DFT results

crystal & system & method & calculated energy band gap [eV] & lab value \\
\hline
1T-tin(IV) selenide & two-dimensional crystal, 3-layer slab & PBE+D3 & 0.6 & SnSe2 (P-3m1): band gap 1.0 eV (n-type) \\
cubic SZO & - & PBE0 & 5.7 & - \\